Crystal & Case & Method & Log10 of the forward rate constant in s⁻¹ (200 °C) & Log10 of the forward rate constant in s⁻¹ (300 °C) & Log10 of the forward rate constant in s⁻¹ (400 °C) & Log10 of the backward rate constant in s⁻¹ (300 °C, per site at unit coverages) \\
\hline
the reaction H2O* → OH* + H* on Rh(211) precovered with 1.7 (EtCp) per nm² & 1.78 nm² cell & harmonic transition-state theory on RPBE//rev-vdW-DF2 & 4.8 & 6.1 & 7.1 & 2.8 \\